Simulation summary

Crystal & Case & Method & Remark & Result \\
\hline
Cl on S's site with added H near the interface of amorphous HfO2 on monolayer MoS2 & at a depth of 1.3 Å in single-layer MoS$_2$ from interface 1 & HSE06+D3(BJ) & one site in one model; includes a wider rearrangement of the stack; a broken-symmetry spin state; its depth differs with its charge; not checked against measurements & E$_b$(H) at constant q = -2 (vs. free H atom, E$_b$ > 0 means bound) 1.74 eV \\
SiCl$_3$OCH$_3$ adspecies on the Si termination of NbSi$_2$(10$\bar{1}$2) & - & RPBE//rev-vdW-DF2 & the same calculation in rev-vdW-DF2 missed its lab check & adsorbate binding energy (negative = attractive) 0.25 eV; formation energy referenced to gas-phase CH$_4$, H$_2$O, SiH$_4$, HCl and H$_2$ -1.30 eV \\
electron-induced dipolar dissociation of gaseous TaF$_3$(NH$_2$) into F⁻ and TaF$_2$(NH$_2$)⁺ & - & ωB97M-V//ωB97X-D3(BJ) & not checked against measurements & thermochemical onset at 0 K 9.59 eV \\
the aqueous conversion of [Ge(H2PO4)(OH)3(H2O)] (trigonal bipyramidal, singlet, ligand bound by 1 phosphoryl O, protonated at phosphoryl O ×2) to [Ge(H2PO4)(OH)3] (tetrahedral, singlet, ligand bound by 1 phosphoryl O, protonated at phosphoryl O ×2) & balanced by liquid water; ligand, in any protonation state: phosphate & r2SCAN-D4/SMD//B3LYP-D4 with no outer waters & not checked against measurements & ΔG° at 25 °C 1.0 kJ/mol \\